crystal  symmetry  case  functional  result
AgCl  P6$_3$/mmc, hexagonal  (10-13) face  DFT-r2SCAN  surface energy 0.17 J m⁻²
Na2VMoO6  P1  transition: Néel  r²SCAN+U fit to orders, Monte Carlo  T_N from exchange constants fitted to spin-configuration energies 81 K
LiCr$_2$Te$_4$  C2/m, monoclinic  -  phonons alone in PBEsol, with the spins held in order, at 300 K  phonon-limited electrical resistivity at 300 K 40.13 μΩ cm; phonon-limited electron mean free path at 300 K 12.1 nm
CoNi  R-3m, rhombohedral  -  DFT-r2SCAN  calculated density 9.22 g/cm3; cohesive energy (E$_{coh}$) 4.67 eV atom⁻¹; density of states at the Fermi level 1.005 per eV per atom